1. P [Im-3m]: r2SCAN+D4 electronic DOS in a window of about ±0.2 eV centered on the Fermi energy 0.439 states/eV per atom, average Fermi velocity 16.79 10⁵ m/s, E − E(R-3m) 829.5 meV/atom
2. MgYNi4 [F-43m]: HSE06 electronic DOS in a window of about ±0.2 eV centered on the Fermi energy 0.365 states/eV per atom
3. ZrMnPt2 [P4/mmm]: MS2 electronic DOS in a window of about ±0.2 eV centered on the Fermi energy 0.504 states/eV per atom, average Fermi velocity 4.151 10⁵ m/s, spin polarization ratio near the Fermi energy -91.46 %, maximum atom-resolved spin moment 3.115 μ_B
4. PtCo3Ni [R3m], +1.5% uniaxial strain along [010], other dimensions held: HSE06 (remark: doubtful: the cell isn't fully relaxed) electronic DOS in a window of about ±0.2 eV centered on the Fermi energy 0.402 states/eV per atom, spin polarization ratio near the Fermi energy -38.17 %, maximum atom-resolved spin moment 2.320 μ_B, energy relative to the unstrained structure -1.701 meV/atom, uniaxial stress (+ tensile, − compressive) -0.293 GPa
5. Mo3Cr2 [P4/mmm], -1.2% uniaxial strain along [001]: PBEsol electronic DOS in a window of about ±0.2 eV centered on the Fermi energy 0.636 states/eV per atom, energy relative to the unstrained structure 2.479 meV/atom, uniaxial stress (+ tensile, − compressive) -4.763 GPa
6. Au2NiSn [R3m]: r2SCAN electronic DOS in a window of about ±0.2 eV centered on the Fermi energy 0.520 states/eV per atom, average Fermi velocity 6.496 10⁵ m/s
7. MnCo7 [Fm-3m]: LDA electronic DOS in a window of about ±0.2 eV centered on the Fermi energy 1.592 states/eV per atom, spin polarization ratio near the Fermi energy -6.12 %, maximum atom-resolved spin moment 1.621 μ_B
8. ZrCuAl [Imma], +3% [010] uniaxial strain: r2SCAN electronic DOS in a window of about ±0.2 eV centered on the Fermi energy 1.089 states/eV per atom, energy relative to the unstrained structure 9.035 meV/atom, uniaxial stress (+ tensile, − compressive) 5.885 GPa
9. Au6InSn2 [C2/m]: BEEF-vdW electronic DOS in a window of about ±0.2 eV centered on the Fermi energy 0.349 states/eV per atom
10. Ag6ZnGa [P-6m2], at 3 GPa: PBEsol+SOC (remark: doubtful: the k-mesh, or the interpolation on it, may be too coarse) electronic DOS in a window of about ±0.2 eV centered on the Fermi energy 0.287 states/eV per atom
11. SrCo2O3 [Cmmm]: r2SCAN (remark: doubtful) electronic DOS in a window of about ±0.2 eV centered on the Fermi energy 0.410 states/eV per atom, maximum atom-resolved spin moment 1.238 μ_B
12. Ti3Sn [Pm-3m], +1.2% isotropic strain within the (110) plane: WC electronic DOS in a window of about ±0.2 eV centered on the Fermi energy 1.514 states/eV per atom, average Fermi velocity 1.800 10⁵ m/s
13. NbSiSe [P4/nmm], -0.8% biaxial strain in the (001) plane: rev-vdW-DF2 electronic DOS in a window of about ±0.2 eV centered on the Fermi energy 0.450 states/eV per atom, energy relative to the unstrained structure 1.951 meV/atom, half-trace of the in-plane stress tensor (compression negative) -2.102 GPa
14. LaNiO3 [R-3c], +2.4% uniaxial strain along [1-100], other dimensions held: r2SCAN+SOC electronic DOS in a window of about ±0.2 eV centered on the Fermi energy 0.313 states/eV per atom, energy relative to the unstrained structure 5.266 meV/atom, uniaxial stress (+ tensile, − compressive) 6.345 GPa
15. Al5N2P2Sb [I-4m2]: LDA (remark: doubtful) electronic DOS in a window of about ±0.2 eV centered on the Fermi energy 0.158 states/eV per atom
16. WC-type NbN [P-6m2], +1.5% shear strain between [11-20] and [1-100]: r2SCAN electronic DOS in a window of about ±0.2 eV centered on the Fermi energy 0.086 states/eV per atom, energy relative to the unstrained structure 1.542 meV/atom, shear stress 2.882 GPa
17. CaAg2Si2 [I4/mmm], +1.2% isotropic strain within the (100) plane: PBEsol electronic DOS in a window of about ±0.2 eV centered on the Fermi energy 0.279 states/eV per atom, energy relative to the unstrained structure 3.015 meV/atom, half-trace of the in-plane stress tensor (compression negative) 2.083 GPa
18. CoRu2Sb [Fm-3m]: v2-sregTM electronic DOS in a window of about ±0.2 eV centered on the Fermi energy 0.639 states/eV per atom, average Fermi velocity 3.096 10⁵ m/s, spin polarization ratio near the Fermi energy 69.38 %, maximum atom-resolved spin moment 1.720 μ_B
19. HgInPb [C2/m]: PBEsol+D3(BJ) electronic DOS in a window of about ±0.2 eV centered on the Fermi energy 0.450 states/eV per atom
20. hexagonal tantalum heminitride [P-31m], -1.2% [1-100] uniaxial strain: optPBE-vdW electronic DOS in a window of about ±0.2 eV centered on the Fermi energy 0.360 states/eV per atom, energy relative to the unstrained structure 2.045 meV/atom, uniaxial stress (+ tensile, − compressive) -3.865 GPa
21. SrCaIrGaO6 [Cm]: PBEsol (remark: doubtful: two programs disagree under PBEsol) electronic DOS in a window of about ±0.2 eV centered on the Fermi energy 0.522 states/eV per atom, spin polarization ratio near the Fermi energy -33.78 %
22. MnFe2PtNi4 [P4/mmm]: LDA electronic DOS in a window of about ±0.2 eV centered on the Fermi energy 1.313 states/eV per atom, spin polarization ratio near the Fermi energy 2.97 %, isotropic shear modulus μ (Hill approximation) 106.6 GPa, Young's modulus (Voigt–Reuss–Hill average) 274.2 GPa, elastic stiffness constant C11 285.7 GPa, elastic stiffness constant C12 177.9 GPa
23. TaPt6Sn [P4/mmm], on the lattice of TaPt6Ga: optB88-vdW electronic DOS in a window of about ±0.2 eV centered on the Fermi energy 0.553 states/eV per atom
24. Ca5Au4Pb [P4/mmm]: r2SCAN (remark: doubtful) electronic DOS in a window of about ±0.2 eV centered on the Fermi energy 0.521 states/eV per atom